compound; symmetry; case; method; remark; result
Ba3SrGe2S8; Pm; at the lattice parameters of Ba3SrGe2Se8; DFT (PBEsol); without LO-TO splitting; ω_max(Γ) 384 cm^-1
Y2S2Te; Immm; -; DFT-LDA; -; highest phonon frequency at q = 0 for the cell used in the calculation 327.4 cm^-1